Simulation summary

Al2CuNi3Hf2 (11-20) (No. 156), 10.2 Å film; LDA (remark: doubtful: it includes the strain energy of another functional's geometry); surface formation energy: 2.36 J/m^2
AlRuVTa (1 1 0) (No. 216), 4.4 Å film; PET-OMat-S (machine-learned potential); surface formation energy: 2.16 J/m^2
Cu2Pd3W (1 1 0) (No. 123), 7.8 Å film; EAM (force field); surface formation energy: 1.76 J/m^2
Pd2GeSi (P4mm), (110) surface, 19.3 Å film; r2SCAN; surface formation energy: 0.72 J/m^2
In3Al2P5 (Cm), (010) surface, 8.1 Å film; PET-MAD-S 1.6 (machine-learned potential); surface formation energy: 0.80 J/m^2
SrLi2Se2 (11-20) (No. 164), 8.6 Å film; HSE06; surface formation energy: 0.55 J/m^2
Sc4Ge2O (I4/mmm), (100) surface, 4.1 Å film; HSE06 (remark: doubtful: it includes the strain energy of another functional's geometry); surface formation energy: 1.25 J/m^2
IrTi4Zr (0 1 0) (No. 12), 9.0 Å film; r²SCAN+SOC (remark: doubtful: it includes the strain energy of another functional's geometry); surface formation energy: 1.91 J/m^2
Sn3AlCa4 (1 0 1) (No. 140), 13.3 Å film; BEEF-vdW (remark: doubtful: it includes the strain energy of another functional's geometry); surface formation energy: 0.78 J/m^2
Al2BP2As (1 0 0) (No. 119), 9.1 Å film; rSCAN (remark: doubtful: it includes the strain energy of another functional's geometry); surface formation energy: 0.85 J/m^2
Cd3Mg2Se2Te3 (0 1 0) (No. 8), 6.7 Å film; HSE06; surface formation energy: 0.33 J/m^2
Ag2Ca3 (1 0 0) (No. 127), 12.0 Å film; vdW-DF-cx (remark: doubtful: it includes the strain energy of another functional's geometry); surface formation energy: 0.78 J/m^2